DFT results

Task: estimate the r2SCAN-D4/SMD//B3LYP-D4 with no outer waters result for the aqueous conversion of [V(C2H5O7P2)(OH)(H2O)3]⁻ (octahedral, triplet, ligand bound by 2 phosphoryl O, protonated at alcohol O and phosphoryl O) to [V(C2H6O7P2)(OH)2(H2O)2]⁻ (octahedral, triplet, ligand bound by 2 phosphoryl O, protonated at alcohol O and phosphoryl O ×2) (balanced by liquid water; ligand, in any protonation state: 1-hydroxyethane-1,1-diphosphonate) (remark: not checked against measurements).
Answer: ΔG°(25 °C) 1.5 kJ/mol

Q: What does BEEF-vdW on rev-vdW-DF2 geometries give for an ordered monolayer of the sulfonic acid C10H5F17O3S (R-SO3H → RSO3* + ½ H2, R = 1H,1H,2H,2H-perfluorodecyl) on bare TiN(100) surface (3.74 molecules per nm², 2 per cell) (remark: not checked against measurements)?
A: The monolayer formation energy per molecule from the uncoated substrate and the vapor (negative values favorable) is -3.35 eV and the WF of the uncoated surface is 3.14 eV.

Q: What does rev-vdW-DF2 give for the band of the umbrella of CH3 bonded to N (4 modes per cell) at the reacting site before the step N-Hf(NH2)(NMe2)2* + NH3 → N-Hf(NH2)2(NMe2)* + HNMe2 (earlier: Hf(NMe2)4 binds at N-H and loses NMe2 as HNMe2, then NH3 replaces the grafted group's NMe2 with NH2, releasing HNMe2) on β-Si₃N₄(0001) with NH₂ and NH coverages of 6.0 and 6.0 nm⁻² (1.5 nm² cell) (remark: not checked against measurements)?
A: The absolute IR intensity A per cell (E-field perpendicular to the surface) is 2.4 km/mol.

Q: What does r2SCAN + transition-state theory give for oxygen interstitial (O_i) in amorphous In-Zn oxide with In:Zn = 5:1 (mean over sites) (remark: a learned potential made the glass; not checked against measurements; it may sooner change its charge at most sites; a lower hop is often missed)?
A: The log10 of the per-second rate at which the O–O bond moves to another pair of O by its lowest-barrier path, charge state 0, at 100 °C is -1.1, the log10 of the per-second rate at which the O–O bond moves to another pair of O by its lowest-barrier path, charge state 0, at 250 °C is 3.0 and the log10 of the per-second rate at which the O–O bond moves to another pair of O by its lowest-barrier path, charge state 0, at 400 °C is 5.3.